Compound & System & Theory & Mean bond length ⟨r⟩ of the stretching bonds [Å] \\
\hline
Q³ α-cristobalite SiO$_2$(101) surface (4.9 SiOH nm⁻²) & band of the Si-O stretch of OH bonded to Si (mixed with the bend of OH bonded to Si; motion of the slab's own bonds; the lower in wavenumber of 2 such; 2 modes per cell) at the reacting site before the step O-MoOCl3* + H2O → O-MoOCl2(OH)* + HCl (earlier: MoOCl4 binds at O-H and loses Cl as HCl), lateral cell size 1.6 nm² & rev-vdW-DF2 & 1.645 \\